Calculated properties

the aqueous cleavage of the Si-Si bond of SiF3-SiH2SiH3 (a cluster model of silicon) by HF2⁻, 3 further explicit waters, etchant at 1 mol/L, associative path by ωB97M-V/SMD//B3LYP-D4 (remark: this method missed its lab check; the change with temperature is unreliable) → maximum Gibbs energy rise from the reactants or any minimum to a later transition state at 80 °C 53.5 kJ/mol, log10 k (Eyring, per bond, k in s⁻¹, 80 °C, 1 M etchant) 5.0
the aqueous cleavage of the Si-O bond of Si(OH)2-O in the ring Si(OH)2O(SiH2O)3 (a cluster model of SiO2) by HF with H3PO4, 3 further explicit waters, etchant at 1 mol/L, its parts already together, associative path by ωB97M-V/SMD//B3LYP-D4 (remark: this method missed its lab check; the change with temperature is unreliable) → maximum Gibbs energy rise from the reactants or any minimum to a later transition state at 80 °C 69.0 kJ/mol, log₁₀(k_TST/s⁻¹) per bond (80 °C, [preassociated etchant] = 1 M) 2.7, maximum Gibbs energy rise from the reactants or any minimum to a later transition state at 160 °C 87.5 kJ/mol, log₁₀(k_TST/s⁻¹) per bond (160 °C, [preassociated etchant] = 1 M) 2.4
H3PO4-promoted aqueous-phase hydrolysis of the Si-Ge linkage in the SiH(OH)2-GeH3 cluster representing SiGe, 1 M etchant, 3 more waters treated explicitly, associative channel by ωB97M-V/SMD//B3LYP-D4 (remark: this method missed its lab check; the change with temperature is unreliable; ωB97M-V's barriers for Ge and SiGe are far above those from measured etch rates) → maximum Gibbs energy rise from the reactants or any minimum to a later transition state at 80 °C 98.8 kJ/mol, log10 k (Eyring, per bond, k in s⁻¹, 80 °C, 1 M etchant) -1.7, maximum Gibbs energy rise from the reactants or any minimum to a later transition state at 160 °C 115.9 kJ/mol, log10 k (Eyring, per bond, k in s⁻¹, 160 °C, 1 M etchant) -1.0
peracetic acid-mediated oxidation of the Ge–H bond of Ge(GeH3)(SiH3)2-H (a molecular model of SiGe) in water, etchant conc. 1 M, single-step oxidation, 3 added explicit H₂O by ωB97M-V/SMD//B3LYP-D4 (remark: this method missed its lab check; the change with temperature is unreliable; B3LYP-D4 and ωB97M-V disagree, so the saddle may be misplaced; probably too high, as this functional overestimates saddles with a long O-O bond; ωB97M-V's barriers for Ge and SiGe are far above those from measured etch rates) → maximum Gibbs energy rise from the reactants or any minimum to a later transition state at 80 °C 128.7 kJ/mol, log10 k (Eyring, per bond, k in s⁻¹, 80 °C, 1 M etchant) -6.2
silicon oxidation by aqueous H2O2 in the cluster approximation (Si-Si bond of Si(SiH3)F2-SiH3), 1 extra explicit H2O, etchant concentration 1 mol/L, multi-step oxidative route by ωB97M-V/SMD//B3LYP-D4 (remark: this method missed its lab check; the change with temperature is unreliable) → maximum Gibbs energy rise from the reactants or any minimum to a later transition state at 80 °C 108.5 kJ/mol, log10 k (Eyring, per bond, k in s⁻¹, 80 °C, 1 M etchant) -3.2
reaction of H3O⁺(aq) with the SiO2 model cluster SiF3-OSi(OH)3 that hydrolyzes the Si–O bond, 1 explicit waters beyond the reactants, c(etchant) = 1 mol/L, associative by ωB97M-V/SMD//B3LYP-D4 (remark: this method missed its lab check; the change with temperature is unreliable; a lower path may exist; with so few waters the barrier may be far off) → maximum Gibbs energy rise from the reactants or any minimum to a later transition state at 80 °C 113.2 kJ/mol, log10 k (Eyring, per bond, k in s⁻¹, 80 °C, 1 M etchant) -3.9, maximum Gibbs energy rise from the reactants or any minimum to a later transition state at 160 °C 127.3 kJ/mol, log10 k (Eyring, per bond, k in s⁻¹, 160 °C, 1 M etchant) -2.4
Ge-Ge bond scission of the Ge model cluster Ge(GeH3)3-GeH3 by H3O⁺-mediated acid hydrolysis in water, 3 more waters included explicitly, 1 mol dm⁻³ etchant, proceeds directly with no adduct by ωB97M-V/SMD//B3LYP-D4 (remark: this method missed its lab check; the change with temperature is unreliable; ωB97M-V's barriers for Ge and SiGe are far above those from measured etch rates) → maximum Gibbs energy rise from the reactants or any minimum to a later transition state at 80 °C 203.5 kJ/mol, log10 k (Eyring, per bond, k in s⁻¹, 80 °C, 1 M etchant) -17.2, maximum Gibbs energy rise from the reactants or any minimum to a later transition state at 160 °C 217.6 kJ/mol, log10 k (Eyring, per bond, k in s⁻¹, 160 °C, 1 M etchant) -13.3
cleavage of Ge–O in Ge(GeH3)3–OGeH3 by HF2⁻ (aq.), native Ge oxide cluster model, 1 M etchant, 3 more waters treated explicitly, associative channel by ωB97M-V/SMD//B3LYP-D4 (remark: this method missed its lab check; the change with temperature is unreliable) → maximum Gibbs energy rise from the reactants or any minimum to a later transition state at 80 °C 66.2 kJ/mol, log10 k (Eyring, per bond, k in s⁻¹, 80 °C, 1 M etchant) 3.1
In-As bond breaking by H2O in the water-solvated In(OH)2(H2O)-AsH2 cluster model of InAs, no extra explicit waters, [etchant] = 1 mol/L, by hydrolysis by ωB97M-V/SMD//B3LYP-D4 (remark: this method missed its lab check; the change with temperature is unreliable; the metal has fewer neighbors than in many solids, so may react far more easily than its film; the metal may hold too few waters; ωB97M-V's barriers on metals are below measured ones) → maximum Gibbs energy rise from the reactants or any minimum to a later transition state at 80 °C 122.8 kJ/mol, log10(k_Eyring/s⁻¹) per bond at 80 °C in pure water -5.3, maximum Gibbs energy rise from the reactants or any minimum to a later transition state at 160 °C 131.4 kJ/mol, log10(k_Eyring/s⁻¹) per bond at 160 °C in pure water -2.9
OH⁻-mediated Si–Si scission of Si(OH)3-Si(SiH3)2GeH3 (a cluster representing SiGe) in aqueous medium, 1 M etchant, 3 more waters treated explicitly, associative channel by ωB97M-V/SMD//B3LYP-D4 (remark: this method missed its lab check; the change with temperature is unreliable) → maximum Gibbs energy rise from the reactants or any minimum to a later transition state at 80 °C 55.1 kJ/mol, log10 k (Eyring, per bond, k in s⁻¹, 80 °C, 1 M etchant) 4.7
the aqueous cleavage of the Si-Si bond of Si(OH)3-SiH(SiH3)2 (a cluster model of silicon) by HF, 3 further explicit waters, etchant at 1 mol/L, associative path by ωB97M-V/SMD//B3LYP-D4 (remark: this method missed its lab check; the change with temperature is unreliable) → maximum Gibbs energy rise from the reactants or any minimum to a later transition state at 80 °C 71.6 kJ/mol, log10 k (Eyring, per bond, k in s⁻¹, 80 °C, 1 M etchant) 2.3
aqueous HF cleavage of the B-N bond of the B(NH2)(OH)-NHB(NH2)2 cluster, a model of boron nitride, 1 M etchant, 3 more waters treated explicitly, associative channel by ωB97M-V/SMD//B3LYP-D4 (remark: this method missed its lab check; the change with temperature is unreliable; probably overstates the barrier, as another protonated group would leave first) → maximum Gibbs energy rise from the reactants or any minimum to a later transition state at 80 °C 45.0 kJ/mol, log10 k (Eyring, per bond, k in s⁻¹, 80 °C, 1 M etchant) 6.2
Si–C bond cleavage by aqueous HF2⁻ in the low-k organosilicate cluster model Si(OH)3-CH3, 1 explicit waters beyond the reactants, c(etchant) = 1 mol/L, associative by ωB97M-V/SMD//B3LYP-D4 (remark: this method missed its lab check; the change with temperature is unreliable; B3LYP-D4 and ωB97M-V disagree, so the saddle may be misplaced; with so few waters the barrier may be far off) → maximum Gibbs energy rise from the reactants or any minimum to a later transition state at 80 °C 157.0 kJ/mol, log10 k (Eyring, per bond, k in s⁻¹, 80 °C, 1 M etchant) -10.4
Hf–N bond cleavage in HfF3-NH2 (a cluster model of an oxidized hafnium nitride surface) by HCl in aqueous solution, 3 extra explicit H2O, [preassociated etchant] = 1 M, via initial coordination of the entering group to the metal by ωB97M-V/SMD//B3LYP-D4 (remark: this method missed its lab check; the change with temperature is unreliable; the metal has fewer neighbors than in many solids, so may react far more easily than its film; the metal may hold too few waters; ωB97M-V's barriers on metals are below measured ones) → maximum Gibbs energy rise from the reactants or any minimum to a later transition state at 80 °C 41.8 kJ/mol, log₁₀(k_TST/s⁻¹) per bond (80 °C, [preassociated etchant] = 1 M) 6.7
reaction of H3PO4 with Zr(OH)3–OZr(OH)3 (model compound for ZrO2) that cleaves the Zr–O linkage in aqueous solution, plus 4 explicit H2O, etchant conc. 1 M, route beginning with attachment of the incoming group to the metal by ωB97M-V/SMD//B3LYP-D4 (remark: this method missed its lab check; the change with temperature is unreliable; a lower path may exist; the metal has fewer neighbors than in many solids, so may react far more easily than its film; the metal may hold too few waters; ωB97M-V's barriers on metals are below measured ones; forms with a further bridge, which can be much lower, were left out) → Gibbs free energy of activation ΔG‡ at 80 °C for the greatest climb from the reactants or any previously reached minimum (whether or not on the path) 59.9 kJ/mol, log10 k (Eyring, per bond, k in s⁻¹, 80 °C, 1 M etchant) 4.0, Gibbs free energy of activation ΔG‡ at 160 °C for the greatest climb from the reactants or any previously reached minimum (whether or not on the path) 61.4 kJ/mol, log10 k (Eyring, per bond, k in s⁻¹, 160 °C, 1 M etchant) 5.6
F⁻ attack on a Si(OH)2F-OSi(OH)3 cluster representing SiO2 with Si–O bond rupture in aqueous medium, 1 M etchant, 4 more waters treated explicitly, associative channel by ωB97M-V/SMD//B3LYP-D4 (remark: this method missed its lab check; the change with temperature is unreliable) → maximum Gibbs energy rise from the reactants or any minimum to a later transition state at 80 °C 62.7 kJ/mol, log10 k (Eyring, per bond, k in s⁻¹, 80 °C, 1 M etchant) 3.6
Si-N bond scission by aqueous H3PO4 in Si(NH2)2(OH)-NHSiH3 (a model cluster for Si3N4), 1 M etchant, 6 more waters treated explicitly, associative channel by ωB97M-V/SMD//B3LYP-D4 (remark: this method missed its lab check; the change with temperature is unreliable; probably overstates the barrier, as another protonated group would leave first; another path, with a much lower barrier, may be taken instead; ωB97M-V's Si-N barriers are far below those from measured etch rates) → maximum Gibbs energy rise from the reactants or any minimum to a later transition state at 80 °C 39.9 kJ/mol, log10 k (Eyring, per bond, k in s⁻¹, 80 °C, 1 M etchant) 7.0, maximum Gibbs energy rise from the reactants or any minimum to a later transition state at 160 °C 42.8 kJ/mol, log10 k (Eyring, per bond, k in s⁻¹, 160 °C, 1 M etchant) 7.8
aqueous cleavage of the Si-O bond of Si(CH=CH2)(CH3)2-OSiH3 (a cluster model of a silylated oxide or low-k film) by HF2⁻, 1 M etchant, 3 more waters treated explicitly, associative channel by ωB97M-V/SMD//B3LYP-D4 (remark: this method missed its lab check; the change with temperature is unreliable) → maximum Gibbs energy rise from the reactants or any minimum to a later transition state at 80 °C 85.7 kJ/mol, log10 k (Eyring, per bond, k in s⁻¹, 80 °C, 1 M etchant) 0.2
Si–Ge bond-breaking reaction in the etching of SiGe by aqueous HF2⁻ with NH4⁺, modeled by the SiH(OH)2-GeH3 cluster, reactants plus 3 explicit H2O, preformed etchant complex conc. 1 M, associative mechanism by ωB97M-V/SMD//B3LYP-D4 (remark: this method missed its lab check; the change with temperature is unreliable; ωB97M-V's barriers for Ge and SiGe are far above those from measured etch rates) → maximum Gibbs energy rise from the reactants or any minimum to a later transition state at 80 °C 63.8 kJ/mol, log₁₀(k_TST/s⁻¹) per bond (80 °C, [preassociated etchant] = 1 M) 3.4
the aqueous oxidation of the Si-Si bond of SiF-Si at a corner of a ten-atom cage cut from silicon and capped with H, as on a (111) face (a cluster model of silicon) by peracetic acid with HF, 3 further explicit waters, etchant at 1 mol/L, its parts already together, multistep oxidation by ωB97M-V/SMD//B3LYP-D4 (remark: this method missed its lab check; the change with temperature is unreliable) → maximum Gibbs energy rise from the reactants or any minimum to a later transition state at 80 °C 97.1 kJ/mol, log₁₀(k_TST/s⁻¹) per bond (80 °C, [preassociated etchant] = 1 M) -1.5
oxidation of the Si–H bond in SiF3-H by ClO⁻ in water, stepwise oxidation mechanism, 3 additional explicit waters, etchant concentration 1 mol/L by ωB97M-V/SMD//B3LYP-D4 (remark: this method missed its lab check; the change with temperature is unreliable; only the oxidant's O transfer was searched, and its Cl transfer may be much faster) → Gibbs free energy of activation ΔG‡ at 80 °C for the greatest climb from the reactants or any previously reached minimum (whether or not on the path) 67.7 kJ/mol, log10 k (Eyring, per bond, k in s⁻¹, 80 °C, 1 M etchant) 2.9
aqueous-phase reaction of GeH3-OH with water that breaks the Ge–O bond, associative pathway in pure water, 3 extra explicit H2O by ωB97M-V/SMD//B3LYP-D4 (remark: this method missed its lab check; the change with temperature is unreliable) → maximum Gibbs energy rise from the reactants or any minimum to a later transition state at 80 °C 108.0 kJ/mol, log10(k_Eyring/s⁻¹) per bond at 80 °C in pure water -3.1, maximum Gibbs energy rise from the reactants or any minimum to a later transition state at 160 °C 120.2 kJ/mol, log10(k_Eyring/s⁻¹) per bond at 160 °C in pure water -1.5
H2O2/NH3-mediated oxidation of the Ge-Ge bond of GeH(OH)2-GeH3 (cluster model for Ge) in water, microsolvated by 3 additional waters, 1 M etchant with its components preassociated, oxidation via a stepwise route by ωB97M-V/SMD//B3LYP-D4 (remark: this method missed its lab check; the change with temperature is unreliable; ωB97M-V's barriers for Ge and SiGe are far above those from measured etch rates) → maximum Gibbs energy rise from the reactants or any minimum to a later transition state at 80 °C 121.2 kJ/mol, log₁₀(k_TST/s⁻¹) per bond (80 °C, [preassociated etchant] = 1 M) -5.1